the reaction Rh(EtCp)(chd)* + O* → Rh(cyclo[C(CHCH3)CHCHCHCH])(chd)* + OH* on Rh(111) (chd: 1,3-cyclohexadiene) was studied in RPBE//rev-vdW-DF2, where its activation barrier with respect to the separately adsorbed reactants equals 1.09 eV. the reaction NH3* + O* → NH2* + OH* on Ir(111) precovered with 7.8 O per nm² (1.03 nm² cell) was studied in rev-vdW-DF2 (remark: this method missed its lab check on clean surfaces' barriers; the top lies below the separated reactants or products), where its activation barrier with respect to the separately adsorbed reactants equals 0.71 eV, its Ea,rev (from separately adsorbed products) equals -0.04 eV and its change in transition-state energy from the clean surface, with both energies relative to the gas equals 0.77 eV. Within optB88-vdW//rev-vdW-DF2, the reaction between adsorbed Ru(acac)3 and one O adatom that leaves Ru(CH3C(O)CHC(CH2)O)(acac)2 and OH bound to Ru(10-15) (acac: acetylacetonate) (remark: the same calculation in rev-vdW-DF2 missed its lab check) is found to have an activation barrier with respect to the separately adsorbed reactants of 1.44 eV. the reaction MoCp2* + H* → Mo(Cp)* + CpH* on Mo(111) was studied in r2SCAN+rVV10//rev-vdW-DF2 (remark: the same calculation in rev-vdW-DF2 missed its lab check; the saddle is only one stage's, and another may be higher; DFT didn't follow the whole path), where its activation barrier with respect to the separately adsorbed reactants equals 1.50 eV. the reaction Ru(C2H5)Cl3* + H* → RuCl3* + C2H6* on Al-terminated RuAl(100) was studied in RPBE//rev-vdW-DF2 (remark: a lower minimum lies just before the saddle), where its activation barrier with respect to the separately adsorbed reactants equals 0.40 eV. the surface reaction CH3CH(CH)NC(CH3)NCH(CH)CH3(ads) + O(ads) → CH3CH(C)NC(CH3)NCH(CH)CH3(ads) + OH(ads) on Co(0001) was studied in optB88-vdW//rev-vdW-DF2 (remark: the same calculation in rev-vdW-DF2 missed its lab check), where its activation barrier with respect to the separately adsorbed reactants equals 1.42 eV. Within RPBE//rev-vdW-DF2, Al(C2H5)_ads + H_ads → Al_ads + C2H6_ads on aluminum-terminated Al3Ti(110) is found to have an activation barrier with respect to the separately adsorbed reactants of 1.70 eV. the elementary step WO2Cl2* + SiH3* → WO2Cl* + SiH3Cl* on Si-terminated tetragonal WSi2(112) was studied in r2SCAN+rVV10//rev-vdW-DF2 (remark: the same calculation in rev-vdW-DF2 missed its lab check), where its activation barrier with respect to the separately adsorbed reactants equals 1.22 eV. Within optB88-vdW//rev-vdW-DF2, the reaction Hf(N(CH3)2)* + H* → Hf* + HN(CH3)2* on Si-terminated HfSi(210) (axes b < c < a) (remark: the same calculation in rev-vdW-DF2 missed its lab check; a lower minimum lies just before the saddle; only an estimate, as no saddle converged) is found to have an activation barrier with respect to the separately adsorbed reactants of 1.30 eV. the reaction TaI5* + AlCl3* → AlCl3I* + TaI4* on the Al-terminated Al3Ta(110) surface was studied in optB88-vdW//rev-vdW-DF2 (remark: the same calculation in rev-vdW-DF2 missed its lab check; close to its periodic image, so may depend on the cell's size; further bonds break past the saddle), where its activation barrier with respect to the separately adsorbed reactants equals 0.60 eV. the reaction MoH2Cp2* + H* → MoH2(Cp)* + CpH* on Si-terminated Mo3Si(110) was studied in optB88-vdW//rev-vdW-DF2 (remark: the same calculation in rev-vdW-DF2 missed its lab check; the saddle is only one stage's, and another may be higher; DFT didn't follow the whole path), where its activation barrier with respect to the separately adsorbed reactants equals 0.69 eV. Within RPBE//rev-vdW-DF2, HI* + O* → OH* + I* on an Co/Si-terminated CoSi(100) slab is found to have an activation barrier with respect to the separately adsorbed reactants of 0.14 eV. Within RPBE//rev-vdW-DF2, the reaction Cu(hfac)* + O* → Cu* + CF3C(O)2CHC(CF3)O* on Cu(111) (hfac: hexafluoroacetylacetonate) (remark: the saddle is only one stage's, and another may be higher; DFT didn't follow the whole path) is found to have an activation barrier with respect to the separately adsorbed reactants of 1.45 eV.